With r2SCAN+rVV10, we obtain for Co2WSi2(100) surface (I4/mmm) (3.5 Å film) a surface energy per unit area of 2.5 J/m².